First-principles data

Formula, System, Functional, Remark, Result
"aminated monoclinic HfO2(001), with 3.8 bridging NH2 and 3.8 bridging OH per nm²", "reaction C4H9S* + H* → BuSH at a full inhibitor layer of butanethiol (bound by BuSH + NH2* → C4H9S* + NH3; 3.8 per nm²), 1.06 nm² cell", ωB97M-V//r2SCAN+rVV10, r2SCAN+rVV10 missed its lab check on layers' densities and losses; the slab has a lower form, "reaction energy excluding product desorption 0.60 eV; overall reaction energy to the desorbed, non-interacting products 1.98 eV; ΔE_des (gaseous product) 1.38 eV"
bare TiN(100) slab, "reaction Mo(cht)(CO)3 → Mo(cht)(CO)2* + CO* (and then CO leaves to the gas; Mo(cht)(CO)3 = tricarbonyl(cycloheptatriene)molybdenum) at a full inhibitor layer of bis(dimethylamino)dimethylsilane (bound by SiMe2(NMe2)2 → SiC4H12N* + C2H6N*; 1.1 per nm²), less one molecule per cell,, 1.78 nm² supercell", optB88-vdW//r2SCAN+rVV10, not checked against measurements, "reaction energy with the products still adsorbed, referenced to the separated reactants -2.07 eV; ΔE_rxn (separated reactants → separated products) -1.11 eV"
bare Ru(10-10), "reaction MoO2Cl2 → MoO2Cl* + Cl* at a full inhibitor layer of aniline (bound by aniline → C6H6N* + ½ H2; 3.3 per nm²), less one molecule per cell,, 0.92 nm² cell", r2SCAN+rVV10, not checked against measurements; r2SCAN+rVV10's magnetism here may be an artefact, "reaction energy with the products still adsorbed, referenced to the separated reactants -2.07 eV"
α-cristobalite SiO2(101) surface with 4.9 Si-H groups per nm², "reaction Si-H* + Hf(NEtMe)4 → Si-Hf(NEtMe)3* + HNEtMe (Hf(NEtMe)4 = tetrakis(ethylmethylamido)hafnium), 1.63 nm² supercell", optB88-vdW//r2SCAN+rVV10, not checked against measurements, "reaction energy with the products still adsorbed, referenced to the separated reactants -0.10 eV; ΔE_rxn (separated reactants → separated products) 0.29 eV; ΔE_des (gaseous product) 0.40 eV"